1. Ga₂Cr₂Y (#139): DFT (PBEsol) formation energy -0.2 eV/atom
2. CuPtBa₂ (#160), -1.5% biaxial strain in the (0001) plane: MS1 calculated band gap 0.0 eV
3. W₄Nb₂TaNi (#12): AM05 density of states within about 0.2 eV of the Fermi level 0.827 states/eV per atom
4. Mn₂PdGaN (#123): DFT (PBEsol) (remark: not the ground state) magnetic moment 0.8 μB/atom
5. SiMnSe4 (C2/m): optPBE-vdW formation energy -0.4 eV/atom
6. Rh₅Hf (#65): DFT (LDA) density of states within about 0.2 eV of the Fermi level 1.158 states/eV per atom
7. ordered Sn₀.₅Ge₀.₅Se (#166): hybrid DFT (HSE06) (remark: doubtful: it includes the strain energy of another functional's geometry) formation energy -0.3 eV/atom
8. indium(III) nitride, +1.5% biaxial strain in the (0001) plane: PBE0 (remark: doubtful: the step to a band edge, which was taken from another method's bands, may not hold here) calculated smallest direct gap 1.135 eV [measured: unstrained InN (wurtzite, P63mc): band gap 0.7 eV (298 K, approximate)]